* Hf₇SiO₁₆ in P1: SCAN mean atomic volume 11.1 Å3/atom
* Re₂Pr₃O₁₀ in C2/m: r2SCAN+rVV10 energy of the next band above the CBM at the same k-point, relative to the CBM 0.47 eV, minimum splitting between the top two valence bands near the VBM 0.86 eV, mh* along the lightest direction 5.90 mₑ, maximum eigenvalue of the hole effective-mass tensor 31.71 mₑ, energy separation between the VBM and the opposite-spin valence band edge 0.00 eV, energy separation between the highest and second-highest valence bands at the VBM k-point 1.06 eV
* GeSiS₄ in I-4: HSE calculated Eg 3.57 eV
* wurtzite-derived Mg2SbN3 in Cmc21: r²SCAN flatness of the equilibrium crystal shape 1.02, Wulff-averaged surface energy 1.71 J m-2